Simulation summary

Si(110) with one H on every top Si atom after H→I exchange of 2.4 per nm², reaction H(surface) + 1/2 I2(g) → I(surface) + 1/2 H2(g), 1.25 nm² surface cell by r2SCAN+rVV10 (remark: this method missed its lab check on metals) -> mean energy of reaction for building up this coverage from zero -0.94 eV
β-Si3N4(10-10) with 4.5 NH2 and 4.5 NH per nm², after adsorbing 0.8 HF per nm², reaction HF(g) → HF(surface, split or whole), 1.32 nm² cell by HSE06//r2SCAN+rVV10 (remark: not checked against measurements) -> mean energy of reaction for building up this coverage from zero -1.40 eV
4H-SiC(000-1), with one H on each top C atom, after replacing 9.2 H per nm² by I, reaction H(surface) + HI(g) → I(surface) + H2(g), 0.98 nm² cell by RPBE//r2SCAN+rVV10 (remark: r2SCAN+rVV10 missed its lab check on metals; on the hexagonally stacked one of this polytype's two terraces; this coverage is unstable against its neighbours, or a lower structure was missed) -> mean energy of reaction for building up this coverage from zero 2.21 eV, avg. reaction energy, initial coverage 6.1 nm⁻², final coverage as stated 4.10 eV